Simulation summary

La2NiAu2 (space group C2/m) was studied in WC, where its density of states within about 0.2 eV of the Fermi level equals 0.594 states/eV per atom.
Within LDA, the (100) surface of PtPd6Au2 (space group C2/m) (8.3 Å film) is found to have a density of states within about 0.2 eV of the Fermi level of 1.733 states/eV per atom.